Calculated properties

According to ωB97M-V//ωB97X-D3(BJ), the gas-phase ligand exchange NbBr5 + Al(C2H5)3 → Nb(C2H5)Br4 + Al(C2H5)2Br has an Eckart tunneling coefficient of the highest-lying transition state at 100 °C of 1, an Eckart tunneling coefficient of the highest-lying transition state at 200 °C of 1, an Eckart tunneling coefficient of the highest-lying transition state at 300 °C of 1 and an Eckart tunneling coefficient of the highest-lying transition state at 400 °C of 1.
At the ωB97X-D3(BJ) level, the transition state of the gas-phase protolysis Cu(acac)2 + N2H4 → Cu(NH2NH)(acac) + Hacac (doublet path; Hacac: acetylacetone (enol), acac: acetylacetonate) shows a bond-breaking Cu···O distance of 2.32 Å, a MBO(Cu–O) for the breaking bond of 0.13, a bond-breaking H···N distance of 1.38 Å, a MBO(H–N) for the breaking bond of 0.35, a forming Cu–N bond length of 1.94 Å and a Mayer bond order of the developing copper–nitrogen bond of 1.06.
According to DFT-r2SCAN, gallium mononitride (No. 186) (wurtzite-type, uniaxial tensile stress ∥ [21̄1̄0] added to a fixed isotropic tension of 2 GPa, cell otherwise relaxed, stress and strain taken from the prestressed state) has a [0001] lateral strain at a longitudinal tensile strain of 15% of -2.5 %, a [0001] lateral strain at a longitudinal tensile strain of 17.5% of -2.9 %, a [0001] lateral strain at a longitudinal tensile strain of 20% of -3.3 %, a [0001] lateral strain at a longitudinal tensile strain of 22.5% of -3.7 %, a [0001] lateral strain at a longitudinal tensile strain of 25% of -4.1 % and a [0001] lateral strain at a longitudinal tensile strain of 27.5% of -4.6 %.
At the PBEsol ΔSCF on r2SCAN+rVV10 geometries level, a C atom (in a molecule with no bond to the surface; bonded to 3 H and C) of intact adsorbed EtOH on α-cristobalite SiO2(101) with 4.9 single silanols per nm² (coverage 0.61 per nm²) (remark: its lab check passed, but had no case like this) shows a C 1s core-electron binding energy (CEBE) from the adsorbate-free substrate's vacuum level on a scale anchored to one measured line of 290.90 eV.
According to transition-state theory on optB88-vdW//r2SCAN+rVV10 (no better than guessing on published processes), the initial uptake of tetrakis(ethylmethylamido)hafnium with no inhibitor on bare Cu(111) versus bare amorphous Al2O3 (P_prec = 10 Pa) (remark: r2SCAN+rVV10 missed its lab check on sticking probabilities; first steps on ideal surfaces, not a film's selectivity; one patch of a glass that a learned potential made; this approach missed its lab check on selectivity; uptake on Cu(111) may be too high; uptake on bare Al2O3 may be too high) has a log10 of the uptake rate on Cu(111) over that on bare Al2O3 (150 °C) of 0.0, a log10 of the uptake rate on Cu(111) over that on bare Al2O3 (250 °C) of 0.0 and a log10 of the uptake rate on Cu(111) over that on bare Al2O3 (350 °C) of -0.3.
At the ωB97M-V/C-PCM//B3LYP-D4 level, Si–Ge bond cleavage in Si(GeH₃)₃-GeH₃ (a cluster model of SiGe) by HF₂⁻ in aqueous solution (associative attack at 1 molar etchant, with 3 more water molecules included explicitly) (remark: this method missed its lab check) shows a Gibbs free energy of the reactant complex relative to the separated reactants at 25 °C of 43.9 kJ/mol, a first transition-state Gibbs energy referenced to infinitely separated reactants (silicon–fluorine bond formation and 2 hydrogen transfers, 25 °C) of 72.5 kJ/mol, a ΔG of the first intermediate (adduct) vs. separated reactants at 25 °C of 67.2 kJ/mol, a Gibbs free energy of TS2 (Si–Ge bond cleavage) relative to the separated reactants at 25 °C of 100.1 kJ/mol, a second-intermediate free energy referenced to the free reactants (bond broken, entering group bonded to the centre, 25 °C) of 91.5 kJ/mol and a Gibbs free energy change from the separated reactants to the product complex at 25 °C of -23.2 kJ/mol.
According to DFT-HSE06, a substitutional fluorine impurity (F_O) in amorphous In-Ga-Zn-O of composition In:Ga:Zn = 3:1:1 (in place of an O atom that had three In nearest neighbors at 2.03, 2.06 and 2.09 Å) (remark: a learned potential made the glass; not checked against measurements; one site in one model; includes a lasting rearrangement of the glass) has a (+/−) charge transition level below the CBM of -1.27 eV.
At the transition-state theory on HSE06-D3(BJ)//r2SCAN+rVV10 level, the reaction [C4H10O3P]H* + HfCl4 → [C4H10O3P]HfCl3* + HCl at a full inhibitor layer of butylphosphonic acid (bound by BuPO3H2 + OH* → PC4H10O3* + H2O; 4.5 per nm²), less one molecule per cell, on hydroxylated monoclinic ZrO2(-111), with 4.5 bridging OH per nm² (1.33 nm² cell, gas at 10 Pa) (remark: not checked against measurements; an unconfirmed saddle; the reference layer relaxed to a lower form; with estimated vibrations) shows an Arrhenius parameter Ea for the rate constant from the adsorbed state at 250 °C of 0.46 eV, a decadic logarithm of the rate coefficient in s⁻¹ for reaction out of the adsorbed state at 250 °C of 7.8 and a log10 of the reaction probability per impingement at T = 250 °C of -3.5.
At the transition-state theory on rev-vdW-DF2//r2SCAN+rVV10 level, MoCl5 adsorbed on a full inhibitor layer of trichloro(propyl)silane (bound by Si(nPr)Cl3 → SiC3H7* + 3 Cl*; 1.3 per nm²) on bare W(110) (1.48 nm² cell, gas at 10 Pa) (remark: not checked against measurements; the inhibitors move aside, over an unknown barrier; with estimated vibrations) shows a log10 of the equilibrium fractional coverage by the intact molecule at 400 °C, ignoring reactions of 0.0.
According to LAK on r2SCAN geometries, an O atom (bonded to 2 In and 1 Ga; to 3 In and 1 Ga without the defect; 2.99 Å from the defect) at an O vacancy holding one H (charge -1; as H on metal; the missing O was bonded to 2 In and 1 Ga; nearest metals In at 1.8 Å, Ga at 2.1 Å, In at 2.4 Å, In at 3.5 Å and Ga at 3.5 Å) in a-InGaZnO₄ cooled at a rate of 270 × 10¹² K/s (remark: such values missed their lab check; a learned potential made the glass; it may ionize in a larger cell; metals trap two of the electrons, and in HSE06 such forms are almost never as stable as charge +1) has a ¹⁷O quadrupolar coupling constant C_Q of 3.64 MHz.
At the ωB97M-V/SMD//B3LYP-D4 level, aqueous-phase silicon–nitrogen bond hydrolysis assisted by H₂SO₄ in silicon nitride modeled as the Si(NH₂)₃-NH₂ cluster (associative mechanism, 3 additional explicit waters, preformed etchant complex at 1 mol/L) (remark: this method missed its lab check) shows an electronic energy of INT3 (adduct) relative to the separated reactants of -207.6 kJ/mol, an electronic energy of TS4 (Si–N bond cleavage) relative to the separated reactants of -141.2 kJ/mol and an electronic energy of the post-reaction complex with respect to the separated reactants of -266.2 kJ/mol.
At the r2SCAN+rVV10 level, Pca21-phase HfO₂ with tin on 6.25% of its cation sites and charge-uncompensated vacancies on 3.12% of its O sites (0 GPa, one Hf₃₀Sn₂O₆₂ quasirandom supercell, spatially uniform +P to −P switching, cross-plane oxygen motion through Pbcm) (remark: not checked against measurements) shows a polarization reversal barrier of 143.8 meV per formula unit, an end-point energy difference of the switching path (final minus initial) at fixed dopant arrangement of -0.1 meV per formula unit and a Ps = ΔP/2 along the c axis of 66.8 μC cm⁻².
According to RPBE//rev-vdW-DF2, the reaction H2O* + O* → 2 OH* on Si-terminated MnP-type RhSi(011) (axes b < a < c) (remark: the barrier may be too low, as DFT didn't follow the whole path; a lower minimum lies just before the saddle; the top lies below the separated reactants or products) has an energy barrier measured from the isolated adsorbed reactants of -0.05 eV.
According to DD-PBE0 on HSE06 geometries, interstitial O in bixbyite In2O3 (Ia-3) (charge -1, spin 1/2, about C1 symmetry, nucleus: In with 7 O at 2.18 to 2.43 Å, 2.43 Å from the atom with the most spin) (remark: this charge is never the stable one; the isotropic part lacks core polarization) has a ¹¹⁵In isotropic hyperfine constant of -47.2 MHz and a ¹¹⁵In dipolar hyperfine coupling T (A∥ = A_iso + 2T) of -0.99 MHz.
At the transition-state theory on r2SCAN+rVV10 level, MoOF4 adsorbed on a full inhibitor layer of aniline (bound by aniline + OH* → C6H6N* + H2O; 4.5 per nm²) on amorphous Al₂O₃ with 7.2 OH/nm² (lateral cell area: 1.11 nm²) (remark: not checked against measurements; one patch of a glass that a learned potential made; the slab has a lower form; with estimated vibrations) shows a log10 of the rate coefficient for molecular desorption in s⁻¹ at 250 °C of 12.8.
According to LDA on r2SCAN+rVV10 geometries, a free-standing (112) film of 8 cation layers cut from tetragonal (P42/nmc) HfO2 (indexed on a 3.6 × 3.6 × 5.2 Å cell, at -1.5% biaxial strain, bare) (remark: not checked against measurements) has an energy of the equally strained parent crystal relative to the unstrained bulk monoclinic (P21/c) phase of 114.7 meV per cation.
According to ωB97M-V/SMD//B3LYP-D4, aqueous Si-O bond rupture in the SiF₃-OSi(NH₂)₃ cluster model of Si oxynitride with HF₂⁻ as the etching species (associative attack at 1 molar etchant, with 3 more water molecules included explicitly) (remark: this method missed its lab check) has a Gibbs free energy barrier at 25 °C (largest rise from the reactants or any preceding minimum) of 58.2 kJ/mol and a base-10 logarithm of the per-bond Eyring rate in s⁻¹ at 25 °C and an etchant concentration of 1 mol L⁻¹ of 2.6.
According to r2SCAN+rVV10, the reaction Ge-H* + SiMe3(NMe2) → Ge-NMe2* + SiHMe3 (SiMe3(NMe2) = (dimethylamino)trimethylsilane) on germanium (100) surface, 2×1 dimer reconstruction, with one hydrogen atom on each dimer atom (lateral cell area: 1.28 nm²) has a dTS(Ge–N) of the bond formed in the reaction of 2.01 Å, a dTS(Si–H) of the bond formed in the reaction of 1.69 Å, a Ge–H separation at the saddle point for the bond that breaks of 1.94 Å and a lower bound on ν_imag of the transition state of 109 cm^-1.
According to r2SCAN on r2SCAN+rVV10 geometries, an O atom (in C5O5W; bonded to C; one of 3 alike) of reacted W(CO)6 (split into C5O5W (on Ru) and CO (on Ru)) on bare Ru(0001) surface (adsorbed at a surface density of 0.99 × 10¹⁴ per cm²) (remark: other products may be lower) has a ground-state q_Bader(O) of -1.13 e, an atoms-in-molecules (AIM) charge on O with the core vacancy present and its charge counted of -0.73 e, a number of electrons gained by the adsorbate on core-hole formation from Bader analysis, which overestimates the charge transfer of 0.88 and a CLS_max − CLS_min for O 1s over like atoms (initial state) of 0.31 eV.
At the r2SCAN ΔSCF on HSE06 geometries level, a Ga atom (bonded to 4 O at 1.81 to 1.87 Å; 1.0 Å into the amorphous In3GaZn2O8 from the interface) in a stack of amorphous HfO2 on amorphous In3GaZn2O8 (remark: atoms' shifts narrowly missed their lab check; one small model of the interface) shows a Ga 2p core-level shift with respect to the mean binding energy in the a-In₃GaZn₂O₈ interior of -0.01 eV.
According to ωB97M-V/SMD//B3LYP-D4, the aqueous cleavage of the Si-Si bond of SiH(SiH3)2-SiH3 (a cluster model of silicon) by water (helped by H3PO4) (3 further explicit waters, etchant at 1 mol/L, associative path) (remark: this method missed its lab check) has a Gibbs free energy of the reactant complex relative to the separated reactants at 25 °C of 26.3 kJ/mol, a Gibbs free energy of the intermediate (adduct) relative to the separated reactants at 25 °C of 147.1 kJ/mol, a relative Gibbs free energy of transition state 2 at 25 °C (Si–Si bond cleavage and H transfer, separated reactants taken as zero) of 161.7 kJ/mol and a Gibbs free energy change from the separated reactants to the product complex at 25 °C of -25.6 kJ/mol.
According to transition-state theory on r2SCAN+rVV10 (no better than guessing on published processes), the initial uptake of dicarbonyl(methylcyclopentadienyl)(nitrosyl)molybdenum with no inhibitor on pristine Mo(110) compared to a-TiO₂ with a surface OH density of 4.1 per nm² (P_prec = 10 Pa) (remark: this method missed its lab check on sticking probabilities; first steps on ideal surfaces, not a film's selectivity; one patch of a glass that a learned potential made; this approach missed its lab check on selectivity; uptake on Mo(110) may be too high) has a decadic logarithm of the uptake rate ratio r(Mo(110))/r(TiO₂) at 150 °C of 8.4, a decadic logarithm of the uptake rate ratio r(Mo(110))/r(TiO₂) at 250 °C of 7.0 and a decadic logarithm of the uptake rate ratio r(Mo(110))/r(TiO₂) at 350 °C of 6.3.
At the PBE0-D3(BJ)//ωB97X-D3(BJ) level, gaseous IrMe2 (name: dimethyliridium) (remark: not checked against measurements; a ground state's spin is unsure) shows an EA (adiabatic) of 0.92 eV and a vertical detachment energy of the anion of 0.87 eV.
At the r2SCAN+rVV10//rev-vdW-DF2 level, CH₃NCH adsorbed on RhAl(110) exposing both Al and Rh atoms (remark: the same calculation in rev-vdW-DF2 missed its lab check) shows an energy of formation from CH₄(g), NH₃(g) and H₂(g) of 2.15 eV.